Calculated properties

Crystal  System  Functional  Remark  log10 of the ratio of the uptake rate on Ru(0001) to that on SiO2 at 150 °C
bare Ru(0001) versus amorphous SiO2 with 4.1 OH per nm²  initial uptake of (1-ethyl-1,4-cyclohexadiene)(ethylbenzene)ruthenium after the inhibitor butanal (100 Pa; a full layer wherever it stays), precursor at 10 Pa  transition-state theory on optB88-vdW//r2SCAN+rVV10 (no better than guessing on published processes)  r2SCAN+rVV10 missed its lab check on sticking probabilities; first steps on ideal surfaces, not a film's selectivity; one patch of a glass that a learned potential made; the reference surface relaxed to a lower form; the slab has a lower form; this approach missed its lab check on selectivity; uptake on Ru(0001) is rough; uptake on SiO2 is rough  -17.1